Computed values

[r2SCAN+D3(BJ)] Sr3Ca3GeO8 [C2/m, monoclinic], ε_biax = -1.5% in the (001) plane: volume = 14.9 Å³ per atom
[r2SCAN-L] FeB-type TiSi [Pnma]: volume = 14.7 Å³ per atom
[DFT (PBEsol)] Be2GeTiP4 [I-4, tetragonal]: volume = 17.8 Å³ per atom
[PET-MAD-S 1.6 (machine-learned potential)] K3Br2ClF6 [C2/m, monoclinic]: volume = 22.6 Å³ per atom
[DFT (PBEsol)] Zn4SeSPo2 [I-4]: volume = 25.3 Å³ per atom
[mBEEF] AlBP2 [P3m1, trigonal], at 5 gigapascals: volume = 15.2 Å³ per atom
[PBEsol+D3(BJ)] Sr2AgAuAsPO8 [Amm2, orthorhombic]: volume = 14.2 Å³ per atom
[r2SCAN+rVV10] Ti3TaMoAl [I4/mmm]: volume = 16.4 Å³ per atom